Calculated properties

Within SCAN+rVV10, LuVN2 (P63/mmc) is found to have a volume of 10.5 Å^3/atom.